Simulation summary

Q: What does RPBE//r²SCAN+rVV10 give for the reaction OH(surface) + HF(g) → F(surface) + H2O(g) on hydroxylated (0001) surface of wurtzite ZnO with 5.6 nm⁻² bridging OH, after F-for-OH exchange of 5.5 nm⁻² (cell area 1.08 nm²) (remark: not checked against measurements; the polar slab has an unscreened field)?
A: The ΔE$_r$ averaged over coverage from 0 to this value is -0.43 eV and the mean energy change of the reaction on going from 3.7 nm⁻² to this coverage is -0.33 eV.

Q: What does r²SCAN-D4//ωB97X-D3(BJ) give for gaseous In(MeCp) (name: (methylcyclopentadienyl)indium) (remark: not checked against measurements)?
A: The ionisation energy (vertical) is 8.01 eV.

Task: estimate the PBEsol (partly with r²SCAN force constants) + T-matrix and Boltzmann transport result for interstitial Al in zinc-blende GeSi [F-43m] (ordered model, charge +1, no free-carrier scattering, 1e20 defects/cm³, 300 K, relaxation-time approximation) (remark: the same calculation in r2SCAN missed its lab check on dopants that give free carriers; from a small supercell, whose images affect the defect strongly; the real, disordered material conducts heat much less well).
Answer: phonon frequency f_50 at 50% of the accumulated κ$_{ph}$ 1.5 THz and phonon mean-free-path threshold below which 50% of heat conduction occurs 1100 nm

Q: What does r²SCAN+rVV10 give for the reaction Ru(EtCp)2 → Ru(EtCp)* + EtCp* (Ru(EtCp)2 = bis(ethylcyclopentadienyl)ruthenium) at a full inhibitor layer of 1-octanethiol (bound by OctSH → C8H17S* + ½ H2; 6.1 per nm²) on bare copper(111) (supercell area of 1.48 nm²) (remark: not checked against measurements; from a constrained structure, not a true saddle; the inhibitors move aside, over an unknown barrier)?
A: The apparent barrier (transition state vs. separated reactants) is 12.23 eV, the E$_{TS}$ − E$_{IS}$, with the adsorbed state as initial state (IS) is 12.68 eV and the shift of the transition-state energy by the inhibitor, inhibited less uninhibited surface, each at its best site is 12.37 eV.

Task: estimate the optB88-vdW//rev-vdW-DF2 result for the reaction Co(EtCp)2(g) → Co(s) + 19/2 C(s) + 9/2 CH4(g) (remark: this method missed its lab check, putting depositions too far uphill).
Answer: ΔE$_{elec}$ of reaction -5.34 eV, Δ$_r$G at 200 °C, p$_i$ = 1 bar for every gas -7.47 eV, Δ$_r$G at 300 °C, p$_i$ = 1 bar for every gas -7.86 eV and Δ$_r$G at 400 °C, p$_i$ = 1 bar for every gas -8.23 eV

Task: estimate the HSE result for a pair made of a B-for-Ga substitution and the N self-interstitial in α-gallium nitride (charge +2, spin 1/2, about Cs symmetry, nucleus: Ga with 4 N at 1.93 to 1.95 Å, 4.98 Å from the atom with the most spin).
Answer: nuclear quadrupole coupling constant (NQCC) of gallium-69 -4.72 MHz, asymmetry parameter of the electric-field-gradient (EFG) tensor 0.67, Voronoi atomic spin population ρ 0.001 electrons and local p-channel spin population (PAW-sphere projection) 0.001 electrons

Task: estimate the transition-state theory on r²SCAN+rVV10 result for the reaction SiH4(g) + Cl* → H* + SiH3Cl(g) (exchange with a surface group; the two bonds swap partners) at a surface Si atom on Cl-covered Si(001)-2×1, strained by +1.5% in its plane (2.44 nm² cell) (remark: not checked against measurements).
Answer: log₁₀ of the rate of crossing the barrier from the gas, per free site, in s⁻¹, at p = 1 Torr and T = 400 °C -8.0, log₁₀ of the rate of crossing the barrier from the gas, per free site, in s⁻¹, at p = 1 Torr and T = 600 °C -5.4, log₁₀ of the rate of crossing the barrier from the gas, per free site, in s⁻¹, at p = 1 Torr and T = 800 °C -3.7 and log₁₀ of the rate of crossing the barrier from the gas, per free site, in s⁻¹, at p = 1 Torr and T = 1000 °C -2.6

Task: estimate the transition-state theory on r²SCAN+rVV10 result for the reaction Si-C + H2O → Si-OH + H-C of one molecule with one Si-C bond in organosilicate glass (SiCOH) with 25% of its bridges as Si-CH$_2$-Si (Si$_{32}$C$_{16}$O$_{48}$H$_{32}$ model) (at a typical Si–C linkage of 1.87 Å, target Si bonded to 2 O and 2 C, leaving C to 2 H and 2 Si, with Si–C–X angles of 108°, 108° and 120°) (remark: not checked against measurements; the glass is a bond-switching model; may be several orders of magnitude too high; no tunnelling or back reaction).
Answer: log10 of the first-order rate constant in s⁻¹ at 25 °C for a molecule adjacent to the bond -24.5 and common logarithm of the rate per bond in s⁻¹ at sorption equilibrium with 1 bar of gas at 25 °C -25.2

Task: estimate the r²SCAN ΔSCF on r²SCAN+rVV10 geometries result for a C atom (bonded to 2 H, C and S) of intact adsorbed EtSH on pristine TiN (100) facet (θ = 0.86 nm⁻²) (remark: not checked against measurements).
Answer: initial-state part of the C 1s shift (relative to C bonded to 2 H, C and S in gaseous EtSH, after adding the adsorbate-free surface's work function) 0.46 eV

Q: What does r²SCAN give for an In atom (neighbours O at 2.10, 2.12, 2.20, 2.21, 2.24 and 2.35 Å; nearest metal In at 3.14 Å; 2.74 Å from the defect) at interstitial H (charge +1; as a hydroxyl; nearest metals In at 2.5 Å, Ga at 2.7 Å, In at 2.7 Å, In at 2.9 Å and Ga at 2.9 Å) in amorphous In-Ga-Zn oxide (In:Ga:Zn = 2:1:2) (remark: such values missed their lab check, which had only other elements; a learned potential made the glass)?
A: The ¹¹⁵In C_Q is 177 MHz and the EFG tensor asymmetry is 0.31.

Q: What does r²SCAN + SOC give for CrB-type ZrNi (structure optimized with r2SCAN, axes chosen so that b > c > a) (remark: the lattice has imaginary phonons at 295 K in one or more functionals)?
A: The average Fermi velocity is 4.41 ×10⁵ m/s.

Q: What does r²SCAN give for an O atom (bonded to 3 In and 1 Ga; to 2 In and 1 Ga without the defect; 2.76 Å from the defect) at an O vacancy holding two H (charge 0; as two H on metals; the missing O was bonded to 2 In, 1 Ga and 1 Zn; nearest metals Ga at 1.8 Å, In at 2.2 Å, In at 2.3 Å, Zn at 2.3 Å and In at 3.6 Å) in a-InGaZnO$_4$ obtained at a quenching rate of 270 K ps⁻¹ (remark: not checked against measurements; a learned potential made the glass; with the core hole its sign may differ)?
A: The ΔE$_B$(O 1s, initial state) with respect to the pristine-film O average is -0.38 eV and the O 1s binding energy shift in the initial-state approximation, relative to the same atom without the defect is -0.07 eV.